formula & space group & system & theory & remark & result \\
\hline
zinc-blende Ge₀.₅Si₀.₅ & - & Si-site Be, ordered model, q = -2 & HSE06 & - & direction-independent on-site spring constant k of beryllium 9.2 eV/Å² \\
Ge & - & substitutional Be impurity, charge state -2 & PBEsol & from a small supercell, whose images affect the defect strongly; the host's gap nearly or wholly closes in this functional & direction-independent on-site spring constant k of beryllium 8.5 eV/Å² \\
aluminum antimonide (AlSb) & - & Al-site Be, charge state -1 & r2SCAN & - & direction-independent on-site spring constant k of beryllium 5.7 eV/Å² \\
zinc-blende InP & F-43m & Be on In's site, charge -1 & PBEsol & - & direction-independent on-site spring constant k of beryllium 6.2 eV/Å² \\
zinc indium gallium oxide (ZnInGaO₄) & R3m & Zn-site Be, ordered structure, neutral charge state & HSE06 & - & on-site IFC of Be (softest axis) 9.5 eV/Å²; intermediate principal on-site spring constant k_mid of beryllium 9.5 eV/Å²; Be self-force constant along the stiffest principal axis 10.0 eV/Å² \\
β-Ga₂O₃ & C2/m & Ga-site Be, Ga tetrahedral site, q = -1 & HSE06 & - & on-site IFC of Be (softest axis) 7.1 eV/Å²; intermediate principal on-site spring constant k_mid of beryllium 12.8 eV/Å²; Be self-force constant along the stiffest principal axis 16.0 eV/Å² \\
sapphire (Al₂O₃) & - & Al-site Be, defect charge -1, Be relaxes away from the ideal site & HSE06 & - & on-site IFC of Be (softest axis) 4.9 eV/Å²; intermediate principal on-site spring constant k_mid of beryllium 17.1 eV/Å²; Be self-force constant along the stiffest principal axis 17.1 eV/Å² \\